Computed values

| crystal | case | functional | remark | result |
|---|---|---|---|---|
| the reaction AlH(CH3)2Br* → Al(CH3)2Br* + H* on Al/Sc-terminated Al3Sc(111) | - | r²SCAN+rVV10//rev-vdW-DF2 | the same calculation in rev-vdW-DF2 missed its lab check; only an estimate, as no saddle converged; the top lies below the separated reactants or products | activation barrier from the adsorbed reactant -0.10 eV |
| the reaction CH3C(CH)CH2* → CH3C(CH)CH* + H* on Si-terminated hexagonal MoSi2(10-11) | - | r²SCAN+rVV10//rev-vdW-DF2 | the same calculation in rev-vdW-DF2 missed its lab check | activation barrier from the adsorbed reactant 0.66 eV |
| ring-opening step cyclo[CH(O)CHCHCHCH]* -> CHCHCHCHCHO* on the Rh(111) surface | - | optB88-vdW//rev-vdW-DF2 | the same calculation in rev-vdW-DF2 missed its lab check | activation barrier from the adsorbed reactant 0.67 eV |
| elementary step Hf(NH2)I2* → Hf(NH2)I* + I* at the Hf/N-terminated (100) surface of HfN | - | rev-vdW-DF2 | this method missed its lab check | activation barrier from the adsorbed reactant 0.08 eV |
| reaction cyclo[CH(Si)CHCHCHCH]* → (Cp)* + Si* on Si-terminated PtSi(011) (axes b < a < c) | - | r²SCAN+rVV10//rev-vdW-DF2 | the same calculation in rev-vdW-DF2 missed its lab check | activation barrier from the adsorbed reactant 0.81 eV |
| surface reaction SiH2Cl2_ads → SiH2Cl_ads + Cl_ads on single-crystal Cu(111) | - | optB88-vdW//rev-vdW-DF2 | the same calculation in rev-vdW-DF2 missed its lab check | activation barrier from the adsorbed reactant 0.43 eV; energy of the transition state relative to the gas-phase reactant 0.07 eV |
| the reaction RuCl(CO)2* → RuCl(CO)* + CO* on Al-terminated RuAl(100) | - | RPBE//rev-vdW-DF2 | - | activation barrier from the adsorbed reactant 1.88 eV |
| Al(CH3O)I2(a) → Al(CH3O)I(a) + I(a) on the Al-terminated (110) face of Al3Ta | - | optB88-vdW//rev-vdW-DF2 | the same calculation in rev-vdW-DF2 missed its lab check; the top lies below the separated reactants or products | activation barrier from the adsorbed reactant 0.44 eV; energy of the transition state relative to the gas-phase reactant -2.64 eV |
| surface reaction CCN_ads → C2_ads + N_ads on single-crystal Ir(111) | - | optB88-vdW//rev-vdW-DF2 | the same calculation in rev-vdW-DF2 missed its lab check | activation barrier from the adsorbed reactant 2.56 eV |
| surface reaction HN(CH3)2_ads → CH3NHCH2_ads + H_ads on single-crystal Co(0001) | - | RPBE//rev-vdW-DF2 | - | activation barrier from the adsorbed reactant 1.09 eV; energy of the transition state relative to the gas-phase reactant 0.87 eV |
| H2O* dissociation to OH* and H* on the Mo/N termination of β-Mo2N(001) | - | r²SCAN+rVV10//rev-vdW-DF2 | the same calculation in rev-vdW-DF2 missed its lab check | activation barrier from the adsorbed reactant 0.59 eV; energy of the transition state relative to the gas-phase reactant -0.34 eV |
| splitting of surface-bound Si3H8 into surface-bound SiH3SiHSiH3 and one hydrogen adatom on the silicon/titanium-terminated (131) face of C54 TiSi2 (a-axis shortest, c-axis longest) | - | r²SCAN+rVV10//rev-vdW-DF2 | the same calculation in rev-vdW-DF2 missed its lab check; it probably has a faster way to split | activation barrier from the adsorbed reactant 0.14 eV; energy of the transition state relative to the gas-phase reactant -2.30 eV |
| C–C bond cleavage in C2* to give 2 C* on Mo(321) | - | RPBE//rev-vdW-DF2 | - | activation barrier from the adsorbed reactant 1.64 eV |
| reaction CoCp(CO)* → Co(Cp)* + CO* on Co/Si-terminated CoSi(100) | - | RPBE//rev-vdW-DF2 | - | activation barrier from the adsorbed reactant 0.36 eV |
| surface reaction BCl3_ads → BCl2_ads + Cl_ads on single-crystal Ni(111) | - | RPBE//rev-vdW-DF2 | the reactant is unbound in this method, so this means little | activation barrier from the adsorbed reactant 0.09 eV |
| HCHO(a) → CH2(a) + O(a) on the Al-terminated (110) face of Al3Ti | - | r²SCAN+rVV10//rev-vdW-DF2 | the same calculation in rev-vdW-DF2 missed its lab check | activation barrier from the adsorbed reactant 0.41 eV; energy of the transition state relative to the gas-phase reactant -1.29 eV |
| splitting of surface-bound CCCC into 2 surface-bound C2 fragments on silicon-terminated NbSi2(10-12) | - | RPBE//rev-vdW-DF2 | - | activation barrier from the adsorbed reactant 1.38 eV |
| the reaction CH2CH* → C2H2* + H* on Ni/Si-terminated NiSi(010) (axes b < a < c) | - | RPBE//rev-vdW-DF2 | - | activation barrier from the adsorbed reactant 0.79 eV |
| reaction SiBr* → Br* + Si* on Si-terminated HfSi(210) (axes b < c < a) | - | RPBE//rev-vdW-DF2 | - | activation barrier from the adsorbed reactant 0.14 eV |
| reaction of adsorbed Ti(NH)I4 to give adsorbed Ti(HI)NI3 on a slab of TiN(100) terminated by N/Ti | - | optB88-vdW//rev-vdW-DF2 | the same calculation in rev-vdW-DF2 missed its lab check; a much lower path may exist; only an estimate, as no saddle converged | activation barrier from the adsorbed reactant 4.29 eV |
| the reaction CH3C(CH)CHC(CH3)CH2O* → CH3C(C)CHC(CH3)CH2O* + H* on Ru(0001) | - | optB88-vdW//rev-vdW-DF2 | the same calculation in rev-vdW-DF2 missed its lab check | activation barrier from the adsorbed reactant 0.25 eV |
| formation of CHCHCHCHCH(ad) from an adsorbed Cp ligand on (110)-oriented tungsten | - | rev-vdW-DF2 | this method missed its lab check | activation barrier from the adsorbed reactant 0.48 eV |
| dissociation of adsorbed Ta(HBr)(NH2)Br to adsorbed Ta(NH2)Br and HBr on N-terminated ε-TaN(10-11) | - | r²SCAN+rVV10//rev-vdW-DF2 | the same calculation in rev-vdW-DF2 missed its lab check | activation barrier from the adsorbed reactant 0.10 eV |
| Al–ligand bond scission in Al(N(CH3)2)3* giving Al(N(CH3)2)2* + N(CH3)2* on the Al/Ir termination of IrAl(110) | - | rev-vdW-DF2 | this method missed its lab check | activation barrier from the adsorbed reactant 0.78 eV; energy of the transition state relative to the gas-phase reactant -2.18 eV |
| surface reaction SiClOC(CH3)(CHC(CH3)(O))(ads) → acac(ads) + SiCl(ads) on IrSi(011) with Si termination (lattice parameters b < a < c) | acac: acetylacetonate | RPBE//rev-vdW-DF2 | - | activation barrier from the adsorbed reactant 0.97 eV |
| reaction (EtCp)* → cyclo[C(CHCH3)CHCHCHCH]* + H* on Si-terminated CoSi2(111) | - | rev-vdW-DF2 | this method missed its lab check; the barrier may be too low, as DFT didn't follow the whole path | activation barrier from the adsorbed reactant 0.93 eV |
| reaction Ni(dmap)* → Ni(CH3N(CH2)CH2CH(CH3)O)* + H* on Ni-terminated δ-Ni2Si(100) (axes b < a < c) | dmap: 1-dimethylamino-2-propoxide | RPBE//rev-vdW-DF2 | the barrier may be too low, as DFT didn't follow the whole path | activation barrier from the adsorbed reactant 1.43 eV |
| AlH(CH3)2* → Al(CH3)2* + H* on Al-precovered Al/Ni-terminated NiAl(110) (12.8 Al/nm²) | supercell area of 0.94 nm² | rev-vdW-DF2 | this method missed its lab check on clean surfaces' barriers; the surface itself rearranges; the top lies below the separated reactants or products | activation barrier from the adsorbed reactant 0.20 eV; energy of the transition state relative to the gas-phase reactant -1.18 eV; energy of the transition state less that on the clean surface, both relative to the gas 0.54 eV |
| CH2OH(a) → HCHO(a) + H(a) on the Si-terminated (110) face of Mo5Si3 | - | r²SCAN+rVV10//rev-vdW-DF2 | the same calculation in rev-vdW-DF2 missed its lab check | activation barrier from the adsorbed reactant 0.78 eV |
| CH3OH* dissociation to CH3O* + H* on Si-terminated RhSi(011), a MnP-type structure indexed with b < a < c | - | rev-vdW-DF2 | this method missed its lab check | activation barrier from the adsorbed reactant 0.27 eV; energy of the transition state relative to the gas-phase reactant -0.63 eV |
| SiFN(CH3)2* dissociation to N(CH3)2* + SiF* on Si-terminated WSi2(112) (tetragonal phase) | - | rev-vdW-DF2 | this method missed its lab check; the surface itself rearranges | activation barrier from the adsorbed reactant 0.11 eV |
| the reaction SiBr2* → SiBr* + Br* on Si-terminated TiSi(210) (axes b < c < a) | - | rev-vdW-DF2 | this method missed its lab check | activation barrier from the adsorbed reactant 0.13 eV; energy of the transition state relative to the gas-phase reactant -2.58 eV |